Simulation summary

Within HSE06, oxygen interstitial (O_i) in amorphous In2O3 (at a site where it rests at charge 0 as a peroxide ion, with O bonded to In at 2.21 Å, In at 2.45 Å, In at 2.57 Å, and O bonded to In at 2.18 Å, In at 2.23 Å) (remark: a learned potential made the glass; not checked against measurements, and a related check on crystals missed; a single hole may be bound too weakly; one site in one model; a lower form of another sort isn't counted) is found to have an effective U parameter (correlation energy) of -1.25 eV.